r2SCAN+rVV10 with HSE06 band edges gives P6222 NbSi2(0001) on Fm-3m GeTe(111) (remark: this method failed a lab check: a barrier's change between two metals on one substrate) a barrier height ΦBn of 0.55 eV and a barrier height ΦBp of -0.26 eV.
r2SCAN+rVV10 with HSE06 band edges predicts that Sr3Ti2O7(001) (I4/mmm) covered by NaBiO3(0001) (R-3) has a barrier height for holes going from NaBiO3 to Sr3Ti2O7 of -2.48 eV and a barrier height for electrons going from Sr3Ti2O7 to NaBiO3 of -3.29 eV.